| Crystal | System | Theory | Remark | Result |
|---|---|---|---|---|
| (111)-oriented CaF2 surface | ligand transfer F* + Hhfac → hfac* + HF, which hands hfac to a top Ca atom (originally bonded to 7 F), surface unit cell of 1.52 nm² | HSE06-D3(BJ)//r2SCAN+rVV10 | r2SCAN+rVV10 missed its lab check on barriers; a higher saddle may lie on the way; a lower path may exist; no saddle was found | overall barrier (largest rise from any state to a later one, desorption included) 0.91 eV |
| Si0.5Ge0.5(100)(2×1) with two H per dimer (one on each atom) | etch step (*Ge)2(*SiH)Ge• + ClF3(g) → (*Ge)2(*SiH)GeF + ClF2(g) (the dangling bond taking F from ClF3), 1.22 nm² supercell | r2SCAN+rVV10 | this method missed its lab check on barriers; a structure isn't fully relaxed; no saddle was found; one random arrangement of the alloy; other bonds change too; semilocal DFT tends to lower or remove radicals' barriers | overall barrier (largest rise from any state to a later one, desorption included) 2.33 eV |
| α-cristobalite SiO2 (101) slab, NH2 coverage 4.9 nm⁻² | etch step (*O)3Si(OH) + H2O(g) + H2O(g) → (*O)2Si(OH)2 + *OH + H2O(g) (H2O breaking the Si-O back bond, with a second H2O as the proton's relay), 1.63 nm² supercell | RPBE//r2SCAN+rVV10 | r2SCAN+rVV10 missed its lab check on barriers; a better way to the gas may need less; a lower path may exist; the surface is metastable, as it has a lower form | overall barrier (largest rise from any state to a later one, desorption included) 2.12 eV |
| N diffusing outward at the Cu(110) surface | 1.8 N nm⁻², initial state: lowest-energy site 2.15–4.3 Å deep, final state: lowest-energy site ≤ 2.15 Å deep | r2SCAN+rVV10 on rescaled rev-vdW-DF2 geometries | the same calculation in rev-vdW-DF2 missed its lab check; a whole plane shifted sideways, so it may depend on the slab's size | overall barrier (without zero-point energy) 0.75 eV |
| inward diffusion of H at the Mo(111) surface | the most weakly bound atom of an adsorbed layer of 9.7 H atoms/nm² (5 per cell), with the others left on the surface, from its most stable site on the surface to that up to 2.15 Å deep | rev-vdW-DF2 | not checked against measurements | overall barrier (without zero-point energy) 1.19 eV; zero-point correction to the barrier 0.03 eV; rate prefactor (300 °C) 7.6e+12 s⁻¹ |
| hydroxylated α-Al2O3(0001) with 15.3 bridging OH per nm² | reaction O-H* + O-Zr(NEtMe)3* → (O)2Zr(NEtMe)2* + HNEtMe (later ligand exchange; following O-H* + Zr(NEtMe)4 → O-Zr(NEtMe)3* + HNEtMe; the grafted Zr is bonded to one O and two OH of the surface), 1.37 nm² surface cell | rev-vdW-DF2//r2SCAN+rVV10 | r2SCAN+rVV10 missed its lab check on barriers; the path ends above the lowest product, and the step's own rise may be far lower | overall barrier (largest rise from any state to a later one, desorption included) 0.93 eV |
| outward diffusion of N at the Mo/Si-terminated tetragonal MoSi2(110) surface | the most weakly bound atom of an adsorbed layer of 9.3 N atoms/nm² (5 per cell), with the others left on the surface, from its most stable site up to 2.15 Å deep to that on the surface | r2SCAN+rVV10 on rescaled rev-vdW-DF2 geometries | not checked against measurements; the layer reconstructs the surface, and other reconstructions may be lower; a whole plane shifted sideways, so it may depend on the slab's size | overall barrier (without zero-point energy) 2.21 eV |
| C out-diffusion at the stepped Rh(211) surface | 1.4 C nm⁻², initial state: lowest-energy site 2.15–4.3 Å deep, final state: lowest-energy site ≤ 2.15 Å deep | r2SCAN+rVV10 on rescaled rev-vdW-DF2 geometries | the same calculation in rev-vdW-DF2 missed its lab check; the slab may have a lower magnetic state | overall barrier (without zero-point energy) 1.62 eV |
| outward N diffusion at IrAl(110) (Al/Ir termination) | N_sub → N_ads between lowest-energy sites, starting depth ≤ 2.15 Å, weakest-bound of 3 adatoms per cell (5.9 nm⁻²), the rest coadsorbed | BEEF-vdW on rescaled rev-vdW-DF2 geometries | not checked against measurements; the layer reconstructs the surface, and other reconstructions may be lower; a lower route may have been missed; the saddle leads to a state with another adatom moved | overall barrier (without zero-point energy) 0.66 eV |
| N out-diffusion at the stepped Ru(10-15) surface | 1.0 N nm⁻², initial state: lowest-energy site 2.15–4.3 Å deep, final state: lowest-energy site ≤ 2.15 Å deep | rev-vdW-DF2 | this method missed its lab check | overall barrier (without zero-point energy) 1.11 eV; zero-point correction to the barrier 0 eV; rate prefactor (300 °C) 5.9e+12 s⁻¹ |
| a-HfO2 with 6.7 F/nm² | ligand transfer F* + Sn(acac)2 → acac* + SnF(acac), which hands acac to a top Hf atom (originally bonded to 5 F and 1 O), surface unit cell of 1.19 nm² | RPBE//r2SCAN+rVV10 | r2SCAN+rVV10 missed its lab check on barriers; a higher saddle may lie on the way; a lower path may exist; a more strongly bound state lies off this path; one patch of a glass that a learned potential made; the saddle may be that of another motion; the surface is metastable, as it has a lower form | overall barrier (largest rise from any state to a later one, desorption included) 1.22 eV |
| Si(100)(2×1) with two F atoms per dimer (one on each Si) | etch step (*Si)2(*SiF)Si• + SF4(g) → (*Si)2(*SiF)SiF + SF3(g) (the dangling bond taking F from SF4), 1.18 nm² supercell | HSE06-D3(BJ)//r2SCAN+rVV10 | this method missed its lab check on barriers; a structure isn't fully relaxed; semilocal DFT tends to lower or remove radicals' barriers | overall barrier (largest rise from any state to a later one, desorption included) 0.32 eV |
| fluorinated wurtzite ZnO(10-10), with 11.9 F per nm² | ligand transfer F* + PCl3 → Cl* + PFCl2, which hands Cl to a top Zn atom (originally bonded to 4 F and 1 O), 1.34 nm² cell | ωB97M-V//r2SCAN+rVV10 | r2SCAN+rVV10 missed its lab check on barriers; a higher saddle may lie on the way; the barrier may be largely the molecule's release from another site; the product has a lower form; the surface is metastable, as it has a lower form | overall barrier (largest rise from any state to a later one, desorption included) 0.65 eV |
| outward diffusion of O at the Ni/Si-terminated NiSi(010) surface | axes b < a < c, the most weakly bound atom of an adsorbed layer of 10.4 O atoms/nm² (6 per cell), with the others left on the surface, from its most stable site up to 2.15 Å deep to that on the surface | rev-vdW-DF2 | not checked against measurements; a whole plane shifted sideways, so it may depend on the slab's size; metastable, as a structure with another adatom moved lies lower | overall barrier (without zero-point energy) 1.10 eV; zero-point correction to the barrier -0.03 eV; rate prefactor (300 °C) 7.6e+12 s⁻¹ |
| inward diffusion of Cl at the Al-terminated θ-CuAl2(001) surface | 1.4 Cl atoms/nm², from its most stable site up to 2.15 Å deep to that 2.15 to 5 Å deep | r2SCAN+rVV10 on rescaled rev-vdW-DF2 geometries | not checked against measurements | overall barrier (without zero-point energy) 0.67 eV |
| inward diffusion of S at the Al-terminated γ-TiAl(110) surface | indices of the four-atom cell, 1.5 S atoms/nm², from its most stable site up to 2.15 Å deep to that 2.15 to 5 Å deep | rev-vdW-DF2 | not checked against measurements; metastable, as a structure with a displaced host atom lies lower | overall barrier (without zero-point energy) 2.32 eV; zero-point correction to the barrier -0.02 eV; rate prefactor (300 °C) 8.2e+12 s⁻¹ |